N grain-boundary diffusion in the (112̄2)[11̄00] symmetric tilt GB of HCP Ru | RPBE (remark: the same calculation in r2SCAN missed its lab check) | ΔE_seg (reference: most stable solute site in bulk Ru, negative = segregation favored): -0.63 eV
W diffusion along the coincidence interface of Ru(0001) with Ti(0001), matched at 16:13 surface cells, rotated by 13.9°, Ti strained by 2.2% and 2.2% | RPBE (remark: the same calculation in r2SCAN missed its lab check; an idealized interface; metastable, as the host can rebuild around the defect) | ΔE_seg (reference: most stable solute site in bulk Ru, negative = segregation favored): -0.11 eV
N diffusion along the coincidence interface of Ru(0001) with β-Si3N4(0001), matched at 25:3 surface cells, rotated by 30°, Si3N4 strained by 2.6% and 2.6% | GGA-PBEsol (remark: the same calculation in r2SCAN missed its lab check; an idealized interface) | ΔE_seg (reference: most stable solute site in bulk Ru, negative = segregation favored): -2.04 eV
C diffusion along the coincidence interface of Ru(0001) with Ti-terminated TiN(111), matched at 16:13 surface cells, rotated by 13.9°, TiN strained by 0.3% and 0.3% | RPBE (remark: the same calculation in r2SCAN missed its lab check; an idealized interface) | ΔE_seg (reference: most stable solute site in bulk Ru, negative = segregation favored): -1.81 eV